Formula, Case, Method, Remark, Result
adsorbate-free monoclinic HfO2(-111), "one impact of a neutral 50 eV Ne atom, perpendicular impact on a slab at 0 K, lateral offsets of 0.80 Å from O lying 1.2 Å below the uppermost host atom and 1.59 Å from Hf lying 1.2 Å below it, depth negative above that atom", r2SCAN molecular dynamics, "one trajectory, not a mean", distance from the projectile to its nearest atom (at 0.6 fs) 3.34 Å; distance from the projectile to its nearest atom (at 3.6 fs) 2.90 Å; distance from the projectile to its nearest atom (at 6.5 fs) 2.42 Å; distance from the projectile to its nearest atom (at 9.5 fs) 1.83 Å; distance from the projectile to its nearest atom (at 12.7 fs) 1.35 Å; distance from the projectile to its nearest atom (at 14.1 fs) 1.27 Å
Si(100)-2×1 fully covered by Br-Si-Si-Br dimers, "one impact of a neutral 25 eV Br atom, θ = 0°, impact point 0.1 Å from the uppermost Si atom, impact parameter 0.77 Å to an Br at +2.1 Å and 0.10 Å to an Si at 0 Å relative to the top, Ts = 0 K, depth positive below the highest host atom, negative above", r2SCAN molecular dynamics, "one trajectory, not a mean", distance from the projectile to its nearest atom (at 1.2 fs) 4.04 Å; distance from the projectile to its nearest atom (at 9.2 fs) 3.42 Å; distance from the projectile to its nearest atom (at 17.3 fs) 2.81 Å; distance from the projectile to its nearest atom (at 25.4 fs) 2.22 Å; distance from the projectile to its nearest atom (at 34.2 fs) 1.72 Å; distance from the projectile to its nearest atom (at 37.3 fs) 1.67 Å
a-SiO2 with F (reconstructed), "one impact of a neutral 25 eV Ar atom, incident along the normal, aimed at a point 0.1 Å from the highest atom, which is F, on a line that passes 0.10 Å from F 0.8 Å above the top and 1.02 Å from Si 0.4 Å below the top, slab at 0 K, depths below the host's highest atom, negative above it", r2SCAN molecular dynamics, "one trajectory, not a mean; a learned potential made the glass", distance from the projectile to its nearest atom (at 109.3 fs) 2.80 Å; distance from the projectile to its nearest atom (at 309.9 fs) 3.11 Å; distance from the projectile to its nearest atom (at 513.9 fs) 2.71 Å; distance from the projectile to its nearest atom (at 708.9 fs) 2.81 Å; distance from the projectile to its nearest atom (at 945.9 fs) 3.53 Å
monolayer of WSe2, "one impact of a neutral 25 eV Xe atom, incident along the normal, aimed at a point 0.1 Å from the highest W atom, on a line that passes 1.84 Å from Se at the top and 1.87 Å from Se at the top, slab at 0 K, depths below the host's highest atom, negative above it", r2SCAN molecular dynamics, "one trajectory, not a mean", distance from the projectile to its nearest atom (at 77.9 fs) 2.38 Å; distance from the projectile to its nearest atom (at 119.1 fs) 2.92 Å; distance from the projectile to its nearest atom (at 161.1 fs) 2.95 Å; distance from the projectile to its nearest atom (at 196.7 fs) 3.18 Å; distance from the projectile to its nearest atom (at 250.8 fs) 4.18 Å; distance from the projectile to its nearest atom (at 276.9 fs) 4.54 Å
"initially bare TiN(100), after 11.2 exchanges per nm² of N for 2 O", "one impact of a neutral 25 eV Ar atom, impact along the surface normal, b = 1.72 Å relative to O 0.4 Å above the top and b = 1.61 Å relative to O 0.2 Å above the top, slab at 0 K, depths from the host's highest atom, sign negative above it", r2SCAN molecular dynamics, "one trajectory, not a mean", distance from the projectile to its nearest atom (at 1.2 fs) 3.60 Å; distance from the projectile to its nearest atom (at 7.1 fs) 3.04 Å; distance from the projectile to its nearest atom (at 13 fs) 2.54 Å; distance from the projectile to its nearest atom (at 19 fs) 2.16 Å; distance from the projectile to its nearest atom (at 26.6 fs) 1.72 Å; distance from the projectile to its nearest atom (at 29.4 fs) 1.63 Å